DFT results

CuAu-I ordered In₀.₅Ga₀.₅As, Si dopant on a Ga site neighboring a vacancy on the In sublattice, (001)-layered In/Ga ordering (the real material is mostly random), 0 charge state, C1 defect symmetry; PBEsol at r2SCAN's lattice; average distance between the defect Si and its 4 neighbouring As atoms in a supercell of 64 lattice sites sampled at a single k-point 2.434 Å
zinc-blende GaAs [F-43m], Si dopant on a Ga site neighboring a vacancy on the Ga sublattice, q = -2, point group Cs; HSE06 at r2SCAN's lattice; average distance between the defect Si and its 4 neighbouring As atoms in a supercell of 64 lattice sites sampled at a single k-point 2.394 Å